Computed values

BiIn2GaSe6 in R3, #146, sheared by +3.6% between the [11-20] and [0001] axes by DFT (PBE) -> electron effective mass 0.24 electron masses
AlSe in C2/m by PET-OMat-S+D3(BJ) (machine-learned potential) -> lowest optical phonon at the zone centre (negative if imaginary) 104.7 cm⁻¹
BaPbTi2O6 in Amm2, +1.5% biaxial strain in the (001) plane by DFT (PBEsol) -> energy relative to the unstrained cell 5.463 meV/atom, mean in-plane stress, positive in tension 4.792 GPa
MnFe2Co3 in Pmmm, #47 by DFT (PBEsol) (remark: doubtful) -> density of states within about 0.2 eV of the Fermi level 1.489 states/eV per atom, spin polarisation near the Fermi level 4.87 %, largest spin moment on one atom 2.008 μB